At the transition-state theory on rev-vdW-DF2//r²SCAN+rVV10 level, the reaction Si-H* + SiH2Cl2 → Si-SiH2Cl* + HCl (ligand exchange on a hydrogen-ended surface) on Si0.5Ge0.5(100)-(2×1), with one H on each dimer atom (1.22 nm² cell) (remark: not checked against measurements; one random arrangement of the alloy) shows a log10(k/s⁻¹) from the adsorbed state at 300 °C of -1.8 and a log10(k/s⁻¹) from the adsorbed state at 400 °C of 0.4.
According to r²SCAN+rVV10 on rev-vdW-DF2 geometries, an ordered monolayer of the thiol C11H22S (R-SH → RS* + H*, R = undec-10-enyl, H* on a surface anion) on bare m-HfO₂(1̄11) surface (coverage 4.58 molecules nm⁻², 2 per surface cell) (remark: not checked against measurements; protons moved, so the layer isn't quite the equation's product) has an energy change per molecule on reaction of the gas with the uncoated surface (negative if energy is released) of -2.11 eV.